compound  system  theory  remark  result
3C-carborundum  point defect Fe_{Si}  DD-RSH-CAM  less sure for a partly filled d or f shell; this method missed its lab check  transition level above valence band (+1/0) 0.50 eV; transition level below conduction band (+1/0) 1.95 eV; transition level above valence band (0/-1) 0.96 eV; transition level below conduction band (0/-1) 1.48 eV
zinc-blende GeSi  point defect Y_{Si}, an ordered alloy, net spin 1 μB at charge 0 and 0 μB at charge -1  DD-r2SCAN  -  transition level above valence band (0/-1) 0.40 eV; transition level below conduction band (0/-1) 0.69 eV